When F migration by the interstitial mechanism in IrO2 (P42/mnm) (in the fastest direction, along [001], under 1 bar of F2, as if the solution stayed dilute and no compound formed) is calculated with RPBE + harmonic transition-state theory on rescaled r2SCAN geometries and vibrations (remark: not checked against measurements), the log10 of the permeability in atoms/(m s) (100 °C) is -17.8, the log10 of the permeability in atoms/(m s) (400 °C) is -1.7 and the log10 of the permeability in atoms/(m s) (800 °C) is 5.8.